First-principles data

[DFT (LDA)] Mg6PSe5 (space group R3m, #160), pair in the far arrangement: M_tot per cell = 1.999 μ_B, largest atomic spin magnetic moment = 0.237 μ_B
[DFT-PBEsol] Zn12SiGe5O24 (space group P1, #1): ΔHf = -1.68 eV atom⁻¹
[DFT-HSE06] LaSeCl (space group Pnma), (100) surface, 11.3 Å film: computed smallest valence-to-conduction band gap at the same k-point = 2.300 eV
[DFT-HSE06] Ca3La2 (space group R-3m, #166) (remark: doubtful: it includes the strain energy of another functional's geometry): ΔHf = 0.01 eV atom⁻¹
[DFT-r2SCAN] ordered Cs0.5Rb0.5YSe2 (space group P-6m2, #187), (11-20)-oriented surface, t_film = 10.4 Å: electron affinity = 2.12 eV
[DFT-r2SCAN] Ca2AuO2Br (space group R-3m, #166), neutral Au-on-Br antisite defect, periodic cell with 24 atoms: mean radial displacement of the defect's first coordination shell (positive outward) = 0.004 Å, maximum host-atom displacement = 0.010 Å
[r²SCAN+rVV10] Pd2AuCu3 (space group P4/mmm, #123), (110)-oriented surface, t_film = 8.6 Å: E_surf = 1.77 J m⁻²
[DFT-r2SCAN] ordered PbS0.5Se0.25Te0.25 (space group P-1, #2), neutral Li interstitial, 32-atom supercell, elemental reference states: defect formation energy = -0.30 eV